DFT results

* C12H2AgBr2N4 [P-1, No. 2], holes: HSE06 + spin-orbit coupling highest power factor over relaxation time (300 K) 8.1 ×10¹⁰ W/(m K² s), highest power factor over relaxation time (600 K) 8.6 ×10¹⁰ W/(m K² s), highest power factor over relaxation time (900 K) 7.0 ×10¹⁰ W/(m K² s)
* HfTiO4 [Cmmm, No. 65], holes: HSE06 + spin-orbit coupling highest power factor over relaxation time (300 K) 5.8 ×10¹⁰ W/(m K² s), highest power factor over relaxation time (600 K) 16 ×10¹⁰ W/(m K² s), highest power factor over relaxation time (900 K) 31 ×10¹⁰ W/(m K² s)
* MgIn2Te2Se2 [C2, No. 5], electrons: HSE06 + spin-orbit coupling highest power factor over relaxation time (300 K) 2.8 ×10¹⁰ W/(m K² s), highest power factor over relaxation time (600 K) 11 ×10¹⁰ W/(m K² s), highest power factor over relaxation time (900 K) 22 ×10¹⁰ W/(m K² s)
* TeSe2 [R-3m, No. 166], electrons: r2SCAN + spin-orbit coupling (remark: The undoped crystal's own electrons and holes change the coefficient by 10 μV/K or more up to 10¹⁸ per cm³ at 300 K, up to 10¹⁹ at 600 K and up to 10²⁰ at 900 K, and the second set's often at heavier doping and lower temperature too. Those values hang on the gap, and on giving electrons and holes the same relaxation time. r2SCAN usually makes a gap too narrow. HSE06 gives these bands a gap of 0.32 eV) highest power factor over relaxation time (with a coefficient of at least 100 microvolt per K, 300 K) 2.0 ×10¹⁰ W/(m K² s), highest power factor over relaxation time (with a coefficient of at least 100 microvolt per K, 600 K) 6.3 ×10¹⁰ W/(m K² s), highest power factor over relaxation time (with a coefficient of at least 100 microvolt per K, 900 K) 23 ×10¹⁰ W/(m K² s)
* AlSiCN [P3m1, No. 156], holes: r2SCAN + spin-orbit coupling highest power factor over relaxation time (300 K) 15 ×10¹⁰ W/(m K² s), highest power factor over relaxation time (600 K) 39 ×10¹⁰ W/(m K² s), highest power factor over relaxation time (900 K) 63 ×10¹⁰ W/(m K² s)
* monoclinic AlNbO4 [C2/m], electrons: HSE06 + spin-orbit coupling highest power factor over relaxation time (300 K) 9.0 ×10¹⁰ W/(m K² s), highest power factor over relaxation time (600 K) 21 ×10¹⁰ W/(m K² s), highest power factor over relaxation time (900 K) 32 ×10¹⁰ W/(m K² s)
* SnF3 [Fm-3m], electrons: HSE06 + spin-orbit coupling highest power factor over relaxation time (300 K) 12 ×10¹⁰ W/(m K² s), highest power factor over relaxation time (600 K) 32 ×10¹⁰ W/(m K² s), highest power factor over relaxation time (900 K) 54 ×10¹⁰ W/(m K² s)
* Cu2MgIn2S5 [Cm, No. 8], electrons: r2SCAN + spin-orbit coupling (remark: The undoped crystal's own electrons and holes change the coefficient by 10 μV/K or more up to 10¹⁸ per cm³ at 600 K and up to 10¹⁹ at 900 K, and the second set's often at heavier doping and lower temperature too. Those values hang on the gap, and on giving electrons and holes the same relaxation time. r2SCAN usually makes a gap too narrow. HSE06 gives these bands a gap of 1.26 eV) highest power factor over relaxation time (300 K) 1.4 ×10¹⁰ W/(m K² s), highest power factor over relaxation time (600 K) 4.0 ×10¹⁰ W/(m K² s), highest power factor over relaxation time (900 K) 7.2 ×10¹⁰ W/(m K² s)
* CsAs3O8 [C2/c, No. 15], electrons: r2SCAN + spin-orbit coupling highest power factor over relaxation time (300 K) 2.9 ×10¹⁰ W/(m K² s), highest power factor over relaxation time (600 K) 7.9 ×10¹⁰ W/(m K² s), highest power factor over relaxation time (900 K) 14 ×10¹⁰ W/(m K² s)
* HgMoO4 [C2/c, No. 15], electrons: HSE06 + spin-orbit coupling highest power factor over relaxation time (300 K) 27 ×10¹⁰ W/(m K² s), highest power factor over relaxation time (600 K) 60 ×10¹⁰ W/(m K² s), highest power factor over relaxation time (900 K) 80 ×10¹⁰ W/(m K² s)
* CaYCuTe3 [P2_1/m, No. 11], holes: HSE06 + spin-orbit coupling highest power factor over relaxation time (300 K) 6.3 ×10¹⁰ W/(m K² s), highest power factor over relaxation time (600 K) 17 ×10¹⁰ W/(m K² s), highest power factor over relaxation time (900 K) 26 ×10¹⁰ W/(m K² s)
* ZnTaO3 [P-1, No. 2], electrons: HSE06 + spin-orbit coupling highest power factor over relaxation time (with a coefficient of at least 100 microvolt per K, 300 K) 9.3 ×10¹⁰ W/(m K² s)
* KSr(CO3)F [P-6m2, No. 187], electrons: r2SCAN + spin-orbit coupling highest power factor over relaxation time (300 K) 3.3 ×10¹⁰ W/(m K² s), highest power factor over relaxation time (600 K) 9.2 ×10¹⁰ W/(m K² s), highest power factor over relaxation time (900 K) 17 ×10¹⁰ W/(m K² s)
* Na2SnTeO6 [P2_1/c, No. 14], electrons: HSE06 + spin-orbit coupling highest power factor over relaxation time (300 K) 2.7 ×10¹⁰ W/(m K² s), highest power factor over relaxation time (600 K) 7.7 ×10¹⁰ W/(m K² s), highest power factor over relaxation time (900 K) 14 ×10¹⁰ W/(m K² s)
* Ca5Ta4O15 [P-3m1, No. 164], holes: r2SCAN + spin-orbit coupling highest power factor over relaxation time (with a coefficient of at least 100 microvolt per K, 300 K) 4.2 ×10¹⁰ W/(m K² s)
* SrLaTa2O3N3 [P1, No. 1], holes: r2SCAN + spin-orbit coupling highest power factor over relaxation time (300 K) 14 ×10¹⁰ W/(m K² s), highest power factor over relaxation time (600 K) 28 ×10¹⁰ W/(m K² s), highest power factor over relaxation time (900 K) 37 ×10¹⁰ W/(m K² s)